Computed values

Task: estimate the r2SCAN+rVV10 on rescaled rev-vdW-DF2 geometries result for interstitial N beneath the mixed Si/Ti-terminated (131) surface of C54 TiSi2 (axes a < b < c, the most weakly bound atom of an adsorbed layer of 5.4 N atoms/nm² (4 per cell), with the others left on the surface, most stable site up to 2.15 Å deep) (remark: the same calculation in rev-vdW-DF2 missed its lab check on pure metals; metastable, as a structure with a displaced host atom lies lower).
Answer: energy relative to N on the surface 1.00 eV